Formula & Space group & Case & Functional & Remark & Result \\
\hline
tetragonal Mg$_3$Cd$_2$O$_5$ & I4/mmm & - & vdW-DF-cx & - & orientationally averaged effective hole mass (harmonic average) 0.705 mₑ \\
tetragonal Ba$_3$ZrTi$_2$O$_9$ & P4/mmm & -3.6% biaxial strain in the (001) plane & DFT-PBEsol & - & orientationally averaged effective hole mass (harmonic average) 1.520 mₑ; energy relative to the unstrained structure 44.16 meV atom⁻¹; direction-averaged in-plane stress σ$_{ip}$ (positive for tension) -15.64 GPa \\
monoclinic SnSi$_7$C$_8$ & Pm & - & DFT-r2SCAN & - & orientationally averaged effective hole mass (harmonic average) 0.661 mₑ \\
Sc3TaO7 & C2221 & +2% biaxial strain in the (001) plane & revTPSS & doubtful & orientationally averaged effective hole mass (harmonic average) 1.535 mₑ \\
cubic MgCa$_2$TeO$_6$ & Fm-3m & - & DFT-PBE & doubtful & orientationally averaged effective hole mass (harmonic average) 1.090 mₑ \\
SD-Li$_2$PNO$_2$ & - & +3% biaxial strain in the (010) plane & DFT-PBE & doubtful & orientationally averaged effective hole mass (harmonic average) 5.932 mₑ \\
monoclinic WMoS$_2$Se$_2$ & Cm & -1.5% biaxial strain in the (100) plane & DFT (LDA) & - & orientationally averaged effective hole mass (harmonic average) 0.905 mₑ \\
tetragonal Cd$_4$ZnSe$_5$ & I-4m2 & +1.6% uniaxial strain along [001] & DFT-r2SCAN & - & orientationally averaged effective hole mass (harmonic average) 0.238 mₑ; energy relative to the unstrained structure 0.676 meV atom⁻¹; uniaxial tensile stress (negative in compression) 0.511 GPa \\
anticotunnite Rb$_2$S & - & - & vdW-DF-C09 & - & orientationally averaged effective hole mass (harmonic average) 1.610 mₑ \\
orthorhombic SrTiO$_3$ & Amm2 & on the lattice of BaTiO3 & SCAN & - & orientationally averaged effective hole mass (harmonic average) 1.313 mₑ \\
trigonal Na$_2$InCl$_3$ & P-3m1 & - & DFT-PBEsol & doubtful & orientationally averaged effective hole mass (harmonic average) 2.843 mₑ \\
KYHf2O6 & P4/mmm & - & DFT-r2SCAN & - & orientationally averaged effective hole mass (harmonic average) 1.574 mₑ \\
monoclinic TaNbO$_5$ & Pm & +1% uniaxial strain along [001] & DFT-PBEsol & doubtful & orientationally averaged effective hole mass (harmonic average) 2.064 mₑ \\
rhombohedral MgSiO$_3$ & R32 & - & DFT-r2SCAN & - & orientationally averaged effective hole mass (harmonic average) 2.807 mₑ \\
tetragonal Ba$_2$ZrTiO$_6$ & P4/mmm & - & DFT-PBEsol & doubtful & orientationally averaged effective hole mass (harmonic average) 1.218 mₑ \\
orthorhombic MnGeO$_4$ & Cmmm & +2% biaxial strain in the (001) plane, other dimensions held & DFT-PBE & doubtful: the gap is so narrow that the bands may be inverted & orientationally averaged effective hole mass (harmonic average) 1.603 mₑ \\
trigonal Ga$_5$Al$_3$Se$_6$S$_2$ & P3m1 & +1% biaxial strain in the (0001) plane & DFT (LDA) & - & orientationally averaged effective hole mass (harmonic average) 0.248 mₑ \\
GeSi2O6 & C222 & +2% uniaxial strain along [010] & DFT-PBE & doubtful & orientationally averaged effective hole mass (harmonic average) 2.886 mₑ \\
monoclinic W$_4$SeS$_7$ & Cm & -3% biaxial strain in the (100) plane & GFN1-xTB (tight binding) & doubtful: it relaxed to a cell whose proportions differ from the given one's by over 8% & orientationally averaged effective hole mass (harmonic average) 1.051 mₑ; energy relative to the unstrained structure 24.34 meV atom⁻¹; direction-averaged in-plane stress σ$_{ip}$ (positive for tension) -7.928 GPa \\
Na2AgAl3O6 & C2/c & - & DFT-PBEsol & doubtful & orientationally averaged effective hole mass (harmonic average) 1.689 mₑ \\
trigonal Mo$_2$SSe$_3$ & P3m1 & +3.6% uniaxial strain along [0001] & DFT (LDA) & - & orientationally averaged effective hole mass (harmonic average) 1.428 mₑ \\
cubic SrZrO3 & Pm-3m & +1% biaxial strain in the (111) plane & DFT-PBE & - & orientationally averaged effective hole mass (harmonic average) 1.312 mₑ; energy relative to the unstrained structure 2.340 meV atom⁻¹; direction-averaged in-plane stress σ$_{ip}$ (positive for tension) 2.690 GPa \\
LiScF4 & R-3m & on the lattice of LiGaF4 & DFT (LDA) & doubtful & orientationally averaged effective hole mass (harmonic average) 2.308 mₑ \\
monoclinic CuInW$_2$O$_8$ & P2 & +2% uniaxial strain along [001] & DFT-PBE & doubtful & orientationally averaged effective hole mass (harmonic average) 2.732 mₑ \\